Calculated properties

When TbNi4Au (F-43m) is calculated with PBEsol, the volume is 13.4 Å³/atom.
We ran r²SCAN on HfTi2Cr2N5 (R3m) (+0.8% biaxial strain in the (0001) plane) and found that its volume is 9.9 Å³/atom.
We ran r²SCAN on BaPbAl4S8 (P422) ((100) plane strained biaxially by +1.5%) and found that its volume is 24.9 Å³/atom.
When Y2CoWO6 (R-3) (spins ferromagnetic) is calculated with PBEsol, the volume is 11.3 Å³/atom.
We ran rVV10 on Mg3ZnN2O (P4/mmm) and found that its volume is 11.5 Å³/atom.
We ran PET-OMat-S (machine-learned potential) on Fe4Pt4Ni (I4/mmm) (at p = 4 GPa) and found that its volume is 12.7 Å³/atom.
We ran PBEsol on Ti4O5 (I4/m) ((001) plane strained biaxially by +1%) and found that its volume is 10.0 Å³/atom.
When Na4GaCl5 (C2/m) is calculated with HSE06, the volume is 23.8 Å³/atom.